{"compound": "α-BeO", "system": "interstitial N (N_i), defect charge of -1", "method": "PBEsol", "on-site force constant of N along the softest direction [eV/Å²]": 17.5, "intermediate principal value of the onsite force-constant tensor Φii of the nitrogen atom [eV/Å²]": 33.7, "on-site force constant of N along the stiffest direction [eV/Å²]": 46.9}